DFT results

At the PBEsol on r2SCAN+rVV10 geometries level, a free-standing (110) film of 8 cation layers cut from monoclinic (P21/c) Hf0.5Zr0.5O2 (Hf and Zr in alternate planes, with 5 H2O taken up on each face per 38 Å² cell) (remark: not checked against measurements) shows an E − E_ref (ref.: bulk monoclinic P21/c with isolated H2O at 0 K) of -282.3 meV per cation and an energy of the parent bulk crystal relative to the bulk monoclinic (P21/c) phase of 0.1 meV per cation. At the LDA on r2SCAN+rVV10 geometries level, a freestanding (001)-oriented monoclinic HfO2 (P21/c) thin film with a thickness of 6 cation layers (with 1 adsorbed H2O per face in a 26 Å² surface unit cell) (remark: not checked against measurements) shows an E − E_ref (ref.: bulk monoclinic P21/c with isolated H2O at 0 K) of 107.1 meV per cation. At the one-shot HSE06 on r2SCAN+rVV10 orbitals and geometries level, a free-standing (101) film of 3 cation layers cut from tetragonal (P42/nmc) ZrO2 (indexed on a 3.6 × 3.6 × 5.2 Å cell, with 4 H2O taken up on each face per 45 Å² cell) (remark: not checked against measurements) shows an E − E_ref (ref.: bulk monoclinic P21/c with isolated H2O at 0 K) of 9.1 meV per cation and an energy of the parent bulk crystal relative to the bulk monoclinic (P21/c) phase of 96.6 meV per cation.